## amorphous Si₃N₄ with 4.3×10¹⁴ cm⁻² NH₂ and 4.3×10¹⁴ cm⁻² NH, inhibitor layer of butanal (bound by butanal → C4H8O*, opening a bond of the surface), surface cell area 1.16 nm²
r²SCAN+rVV10 results
remark: this method missed its lab check on layers' densities and losses; one more molecule would fit; one patch of a glass that a learned potential made; the slab has a lower form; this layer may not form
saturation coverage (until sites run out or further molecules gain over 0.5 eV less than the first): 0.9 molecules per nm²

## amorphous HfO2 with 6.7 OH per nm², O atom (bonded to C, and to Hf of the surface) of intact adsorbed CF3COOH, coverage 0.84 per nm²
PBEsol ΔSCF on r²SCAN+rVV10 geometries results
remark: not checked against measurements; one small patch, and a learned potential made the glass; at best metastable, as a reacted form is lower; a bond of the surface opens
core-level O 1s binding-energy shift (relative to O bonded to C in gaseous CF3COOH): -3.49 eV

## a-SiO₂ (4.1 OH/nm²), band of the antisymmetric deformation of CH3 bonded to C (2 modes per cell) at the reacting site after the step O-H* + Si(nPr)(OMe)3 → O-Si(nPr)(OMe)2* + MeOH, 1.5 nm² surface cell
PBEsol results
remark: not checked against measurements; one small patch, and a learned potential made the glass; the product may have lower forms
infrared intensity (per cell, field normal to the surface): 4.1 km/mol

## bare Si(100), with buckled dimers (p(2×2)), band of the rock of CH3 bonded to C (mixed with the rock of CH3 bonded to N; rock of CH2 bonded to C and N; the highest in wavenumber of 4 such; one mode per cell) at the reacting site after the step Hf(NEtMe)4 → Hf(NEtMe)3* + NEtMe*, 1.2 nm² cell
rev-vdW-DF2 results
remark: the product may have lower forms
harmonic wavenumber: 1191 cm-1

## reaction Mo(PhMe)2(g) + 7 N2H4(g) → Mo(s) + 14 HCN(g) + 15 H2(g)
rev-vdW-DF2 results
remark: this method missed its lab check, putting depositions too far uphill
electronic reaction energy: 16.55 eV
reaction free energy with each gas at 1 bar (200 °C): -1.95 eV
reaction free energy with each gas at 1 bar (300 °C): -4.94 eV
reaction free energy with each gas at 1 bar (400 °C): -7.96 eV

## glassy InGaZnO₄, O atom (bonded to 2 In and 1 Ga at 1.85 to 2.10 Å), quenched structure 2, no defects
r²SCAN with semicore states results
remark: such values missed their lab check; a learned potential made the glass
quadrupole coupling C_Q of ¹⁷O: 5.43 MHz

## Ru(0001)-(2×2) with 0.25 ML of O in hcp sites, C atom (bonded to 3 H and Si; one of 3 alike) of intact adsorbed SiHMe3, at a coverage of 0.99/nm²
r²SCAN on r²SCAN+rVV10 geometries results
remark: at best metastable, as a reacted form is lower
Bader charge of C (ground state): -0.77 e
Bader charge of C (with the core hole, counting its charge): -1.44 e
adsorbate's gain of Bader electrons with the core hole (which overstates the charge transfer): 0.28

## the reaction TaH3(Cp)* → TaH3* + (Cp)* on N-terminated ε-TaN(10-11)
optB88-vdW//rev-vdW-DF2 results
remark: the same calculation in rev-vdW-DF2 missed its lab check; a much lower path may exist; DFT didn't follow the whole path
activation barrier from the adsorbed reactant: 1.77 eV

## the reaction SiCl2OC(CH3)(CHC(CH3)(O))* → acac* + SiCl2* on Si-terminated CoSi2(111), acac: acetylacetonate
rev-vdW-DF2 results
remark: this method missed its lab check
activation barrier from the adsorbed reactant: 0.63 eV

## monoclinic ZrO₂ (P2₁/c, no. 14), Hf-vacancy pair (Hf_Zr–Va_Zr), at the energy minimum of the migration path
PBEsol results
remark: a rival form or path lies close; not checked against measurements
relaxation volume (charge -4, Fermi level at the valence band top): 11.6 Å³
relaxation volume (charge -4, Fermi level at the conduction band bottom): 7.8 Å³

## the reaction Ti(NH2)I4* + H* → Ti(NH2)I3* + HI* on N/Ti-terminated TiN(100)
optB88-vdW//rev-vdW-DF2 results
remark: this method puts whole depositions too far uphill
reaction energy (each species adsorbed separately): 0.24 eV

## gaseous SeHCl, name: chlorohydridoselenium
binary-encounter-Bethe (BEB) theory on Hartree-Fock orbitals with an ωB97M-V threshold results
remark: not checked against measurements
total electron-impact ionization cross section at 70 eV: 7.66 Å²
total electron-impact ionization cross section at 100 eV: 7.20 Å²
total electron-impact ionization cross section at 200 eV: 5.41 Å²
total electron-impact ionization cross section at 500 eV: 3.03 Å²
total electron-impact ionization cross section at 1000 eV: 1.80 Å²

## the gas-phase ligand exchange GeCl4 + SiH(CH3)3 → GeHCl3 + SiCl(CH3)3
r²SCAN-D4//ωB97X-D3(BJ) results
remark: not checked against measurements
reaction enthalpy at 298 K: -55.7 kJ/mol

## B solute atom at the [11̄0]-axis Σ11 symmetric tilt CSL boundary on the (113) plane of fcc Rh, area per solute atom of 0.84 nm²
RPBE results
remark: only its sign in r2SCAN was checked against measurements
Rice-Wang change in the work of separation per solute atom (negative if embrittling) (solute at its most stable site on either fracture surface): 0.00 eV

## polar o-ZrO₂ with 6.25% of the cations replaced by Cd and 3.12% of the O sites left vacant as compensation, stress-free, single Zr₃₀Cd₂O₆₂ special quasirandom structure, collective polarization reversal through the Pbcm intermediate with oxygen crossing the cation planes
LDA results
remark: not checked against measurements
switching barrier: 128.4 meV per formula unit
energy of the reversed state relative to the start, with the dopants left in place: 0.3 meV per formula unit
spontaneous polarization (half the charge switched along c): 62.7 μC/cm²

## Si₄O₅N₂ with an amorphous structure, reaction Si-O + NH3 → Si-NH2 + H-O of one molecule with one Si-O bond, at one 1.67 Å bond picked for a low transition state and for a low product, with the attacked Si bonded to 3 O and 1 N, and the leaving O to 2 Si at an angle of 91° to the bond, with the molecule beside it, before it reacts
r²SCAN+rVV10 results
remark: a learned potential made the glass; other bonds change too; the molecule is no longer intact at the start
Bader charge of the attacked Si: 3.19 e
Bader charge of the leaving O: -1.63 e
Bader charge of the molecule's N: -1.48 e
Bader charge of the transferred H: 0.52 e

## reaction Ir(C2H4)* → Ir* + C2H4* on Ir(111) precovered with 3.9 CO per nm², supercell area of 1.03 nm²
RPBE//rev-vdW-DF2 results
remark: this method puts whole depositions too far uphill
reaction energy (each species adsorbed separately): 1.56 eV

## CpTiCl3* + AlCl₂* → CpTiCl2* + AlCl₃* on the Al-terminated Al₃Ti(110) surface
harmonic transition-state theory on RPBE//rev-vdW-DF2 results
remark: the path may rise further; only an estimate, as no saddle converged
log10 of the forward rate constant in s⁻¹ (200 °C, per site at unit coverages): 8.5
log10 of the forward rate constant in s⁻¹ (300 °C, per site at unit coverages): 9.2
log10 of the forward rate constant in s⁻¹ (400 °C, per site at unit coverages): 9.6
log10 of the backward rate constant in s⁻¹ (300 °C, per site at unit coverages): 5.6